Calculations on P on C's site in 4H-SiC (space group P63mc) (4H polytype, quasi-cubic (k) C site, charge +1, no free-carrier scattering, averaged over directions) with r2SCAN + T-matrix and Boltzmann transport (remark: this method missed its lab check on dopants that give free carriers; the defect's scattering is probably a little low) yield a n_defect for a 10% reduction in κL at room temperature of 1.3e+19 cm^-3 and a n_defect for a 50% reduction in κL at room temperature of 3.7e+20 cm^-3.